Simulation summary

Crystal; Space group; System; Functional; Ionization energy [eV]
ordered ZnSe0.5Te0.5(010) surface; Cm, no. 8; film 6.2 angstroms in thickness; SG4; 5.3
As1 Cd1 Ge1 P1(010) surface; Cc, no. 9; film 12.4 angstroms in thickness; HSEsol; 5.6